r2SCAN+rVV10 predicts that monoclinic MgNiFeSnSe₄ (P2₁/m) has a largest site-resolved magnetic moment of 3.27 Bohr magnetons, a saturation magnetisation μ_0M_s of 0.00 T, a magnitude of the spin polarization at the Fermi level of 0.00 % and a FM stabilisation energy against the most favourable competing order of -143 meV per magnetic atom.
DFT (r2SCAN) gives trigonal GdY₃COCl₄ (P3m1) a largest site-resolved magnetic moment of 6.90 Bohr magnetons, a saturation magnetisation μ_0M_s of 0.00 T and a FM stabilisation energy against the most favourable competing order of -23 meV per magnetic atom.
r2SCAN+U predicts that orthorhombic VO₂ (Pmma) has a largest site-resolved magnetic moment of 0.85 Bohr magnetons, a saturation magnetisation μ_0M_s of 0.39 T and a FM stabilisation energy against the most favourable competing order of 5 meV per magnetic atom.
DFT (r2SCAN) gives Ni4Mn3Fe2Si3O16 (R3m) a largest site-resolved magnetic moment of 4.06 Bohr magnetons, a saturation magnetisation μ_0M_s of 0.55 T and a FM stabilisation energy against the most favourable competing order of -141 meV per magnetic atom.
r2SCAN+rVV10 predicts that triclinic HgNbSe₃ (P1) (remark: the magnetic order is undecided) has a largest site-resolved magnetic moment of 0.55 Bohr magnetons, a saturation magnetisation μ_0M_s of 0.08 T, a magnitude of the spin polarization at the Fermi level of 40 % and a FM stabilisation energy against the most favourable competing order of 0.0 meV per magnetic atom.
DFT (r2SCAN) predicts that tetragonal LiMg₇Fe₈Ge₈ (P4mm) has a largest site-resolved magnetic moment of 2.69 Bohr magnetons, a saturation magnetisation μ_0M_s of 0.61 T, a magnitude of the spin polarization at the Fermi level of 6 % and a FM stabilisation energy against the most favourable competing order of 8 meV per magnetic atom.
r2SCAN+U predicts that NiGaO3 (Ibca) has a largest site-resolved magnetic moment of 1.07 Bohr magnetons, a saturation magnetisation μ_0M_s of 0.24 T and a FM stabilisation energy against the most favourable competing order of 8 meV per magnetic atom.
DFT (r2SCAN) gives monoclinic Sr₆(O₂)₇ (C2/m) (remark: the magnetic order is undecided) a largest site-resolved magnetic moment of 0.57 Bohr magnetons, a saturation magnetisation μ_0M_s of 0.00 T and a FM stabilisation energy against the most favourable competing order of -2 meV per magnetic atom.
r2SCAN+U predicts that triclinic Co₃FeF₁₂ (P1̄) (remark: the magnetic order is undecided) has a largest site-resolved magnetic moment of 4.08 Bohr magnetons, a saturation magnetisation μ_0M_s of 0.02 T and a FM stabilisation energy against the most favourable competing order of -121 meV per magnetic atom.
DFT (r2SCAN) predicts that hexagonal Sc₂CrMoN₅ (P6₃/mmc) has a largest site-resolved magnetic moment of 1.13 Bohr magnetons, a saturation magnetisation μ_0M_s of 0.08 T, a magnitude of the spin polarization at the Fermi level of 75 % and a FM stabilisation energy against the most favourable competing order of 4 meV per magnetic atom.
DFT (r2SCAN) gives SrMn2GaAsO3 (I4mm) a largest site-resolved magnetic moment of 3.89 Bohr magnetons, a saturation magnetisation μ_0M_s of 0.00 T and a FM stabilisation energy against the most favourable competing order of -164 meV per magnetic atom.
r2SCAN+U predicts that orthorhombic Ba₂Co₂O₅ (Pnma) has a largest site-resolved magnetic moment of 2.80 Bohr magnetons, a saturation magnetisation μ_0M_s of 0.00 T and a FM stabilisation energy against the most favourable competing order of -202 meV per magnetic atom.
DFT (r2SCAN) predicts that orthorhombic Pr₃Lu₃CrSbTe (Pnnm) (remark: 4f moments left out; the magnetic order is undecided) has a largest site-resolved magnetic moment of 3.88 Bohr magnetons, a saturation magnetisation μ_0M_s of 0.00 T, a magnitude of the spin polarization at the Fermi level of 0.00 % and a FM stabilisation energy against the most favourable competing order of -2 meV per magnetic atom.
r2SCAN+rVV10 predicts that RuVO5 (Pnma) has a largest site-resolved magnetic moment of 1.13 Bohr magnetons, a saturation magnetisation μ_0M_s of 0.00 T and a FM stabilisation energy against the most favourable competing order of -198.7 meV per magnetic atom.
DFT (r2SCAN) gives monoclinic Fe₃SnSi (Cm) (remark: the magnetic order is undecided) a largest site-resolved magnetic moment of 2.83 Bohr magnetons, a saturation magnetisation μ_0M_s of 1.11 T, a magnitude of the spin polarization at the Fermi level of 18 % and a FM stabilisation energy against the most favourable competing order of 0.0 meV per magnetic atom.
r2SCAN+rVV10 predicts that Mg2NiP2 (P63/mmc) has a largest site-resolved magnetic moment of 0.18 Bohr magnetons, a saturation magnetisation μ_0M_s of 0.06 T, a magnitude of the spin polarization at the Fermi level of 19 % and a FM stabilisation energy against the most favourable competing order of 10 meV per magnetic atom.